Calculated properties

crystal; space group; case; theory; remark; result; lab value
L12 YPd3; Pm-3m; (111) surface, 4.7 Å film; HSE06; -; theoretical E_gap 0.00 eV; bulk YPd3 (Pm-3m): band gap 0 eV (a metal, no gap)
TaCo6Al; P-6m2, no. 187; neutral H_i, 24-atom cell, from the pure elements; HSE06; doubtful: it includes the strain energy of another functional's geometry; E_f 0.07 eV; -